SnICl (space group P2_1/c, #14)
functional: rev-vdW-DF2
ΔEf: -0.85 eV atom⁻¹